DFT (r2SCAN) predicts that Be₂MgS₃ (Cc) (remark: signs depend on the cell's orientation) has an ionic contribution to the Pockels coefficient r33 of -1.14 pm/V, an ionic contribution to the Pockels coefficient r11 of 0.67 pm/V, an ionic contribution to the Pockels coefficient r21 of -0.60 pm/V, an ionic contribution to the Pockels coefficient r62 of -0.57 pm/V, an ionic contribution to the Pockels coefficient r42 of 0.36 pm/V and an ionic contribution to the Pockels coefficient r51 of 0.35 pm/V.
DFT (r2SCAN) gives BaNb₂O₆ (barium metaniobate) (C222₁) (remark: signs depend on the cell's orientation) an ionic contribution to the Pockels coefficient r63 of -12.2 pm/V, an ionic contribution to the Pockels coefficient r52 of -2.16 pm/V and an ionic contribution to the Pockels coefficient r41 of 0.05 pm/V.
DFT (r2SCAN) predicts that La₂Hf₂O₇ (lanthanum hafnate) (Cmc2₁) (remark: signs depend on the cell's orientation) has an ionic contribution to the Pockels coefficient r13 of 3.13 pm/V, an ionic contribution to the Pockels coefficient r23 of 2.61 pm/V, an ionic contribution to the Pockels coefficient r33 of 0.71 pm/V, an ionic contribution to the Pockels coefficient r42 of 0.39 pm/V and an ionic contribution to the Pockels coefficient r51 of -0.09 pm/V.
DFT (r2SCAN) gives WNa₅O₄N (Cmc2₁) (remark: signs depend on the cell's orientation) an ionic contribution to the Pockels coefficient r33 of -0.87 pm/V, an ionic contribution to the Pockels coefficient r23 of 0.43 pm/V, an ionic contribution to the Pockels coefficient r42 of -0.11 pm/V, an ionic contribution to the Pockels coefficient r51 of -0.60 pm/V and an ionic contribution to the Pockels coefficient r13 of -0.04 pm/V.
DFT (r2SCAN) gives Ga₄Ca₃O₉ (Cmm2) (remark: signs depend on the cell's orientation) an ionic contribution to the Pockels coefficient r33 of -0.79 pm/V, an ionic contribution to the Pockels coefficient r51 of 0.56 pm/V, an ionic contribution to the Pockels coefficient r13 of -0.45 pm/V, an ionic contribution to the Pockels coefficient r23 of -0.27 pm/V and an ionic contribution to the Pockels coefficient r42 of -0.24 pm/V.
DFT (r2SCAN) gives La₄O₄S₃ (Amm2) (remark: signs depend on the cell's orientation) an ionic contribution to the Pockels coefficient r13 of 1.53 pm/V, an ionic contribution to the Pockels coefficient r33 of 1.11 pm/V, an ionic contribution to the Pockels coefficient r51 of -0.10 pm/V, an ionic contribution to the Pockels coefficient r23 of -0.24 pm/V and an ionic contribution to the Pockels coefficient r42 of -0.06 pm/V.
r2SCAN and r2SCAN+rVV10 gives HgAsP (R3m) (remark: signs depend on the cell's orientation) an ionic contribution to the Pockels coefficient r33 of 0.02 pm/V, an ionic contribution to the Pockels coefficient r51 of -0.28 pm/V, an ionic contribution to the Pockels coefficient r22 of -0.25 pm/V and an ionic contribution to the Pockels coefficient r13 of -0.04 pm/V.
r2SCAN and r2SCAN+rVV10 gives Cs₃SbO₃ (P2₁3) (remark: signs depend on the cell's orientation) an ionic contribution to the Pockels coefficient r41 of -0.18 pm/V.
r2SCAN and r2SCAN+rVV10 predicts that AlAgGeSe₄ (I4̄) (remark: signs depend on the cell's orientation) has an ionic contribution to the Pockels coefficient r41 of -1.47 pm/V, an ionic contribution to the Pockels coefficient r63 of -0.71 pm/V, an ionic contribution to the Pockels coefficient r51 of 0.46 pm/V and an ionic contribution to the Pockels coefficient r13 of 0.16 pm/V.
DFT (r2SCAN) predicts that half-Heusler BiNiY (F4̄3m) (remark: signs depend on the cell's orientation) has an ionic contribution to the Pockels coefficient r41 of -0.75 pm/V.
DFT (r2SCAN) predicts that half-Heusler TaCoSn (F-43m) (remark: signs depend on the cell's orientation) has an ionic contribution to the Pockels coefficient r41 of -0.91 pm/V.
DFT (r2SCAN) predicts that SnGa₄O₇ (Pmn2₁) (remark: signs depend on the cell's orientation) has an ionic contribution to the Pockels coefficient r42 of -1.98 pm/V, an ionic contribution to the Pockels coefficient r51 of -1.52 pm/V, an ionic contribution to the Pockels coefficient r13 of -1.02 pm/V, an ionic contribution to the Pockels coefficient r23 of -0.96 pm/V and an ionic contribution to the Pockels coefficient r33 of -1.54 pm/V.